Calculated properties

With PBEsol, we obtain for HfZr5GaSb2 (Amm2, No. 38) (-2% equibiaxial strain in (001)) an electronic density of states near the Fermi level (within about 0.2 eV) of 0.335 states/eV per atom, an elastic strain energy of 11.76 meV per atom and an average in-plane normal stress (+ tensile, − compressive) of -4.489 GPa.